Simulation summary

CCHCHC(ads) on N-precovered Ir(111) with an N areal density of 3.9 × 10^14 cm⁻², in-plane cell area 1.03 nm² by rev-vdW-DF2 -> shortest C-Ir distance (adsorbate C, surface Ir) 2.00 Å, maximum C–C bond distance in the adsorbate 1.48 Å, adsorbate C–H bond length 1.09 Å